Calculated properties

We ran r2SCAN+rVV10 on Si-doped antipolar orthorhombic Pbca Hf0.5Zr0.5O2 with 6.25% of the cation sites occupied by Si (coherent with the (111) plane of the polar phase at +1% biaxial strain, in its own most stable orientation, one SQS supercell (Hf15Zr15Si2O64)) and found that its Q_Bader(Si), mean is 3.27 e, its Q_Bader(Hf), mean is 2.73 e, its Q_Bader(Zr), mean is 2.69 e and its Q_Bader(O), mean is -1.37 e.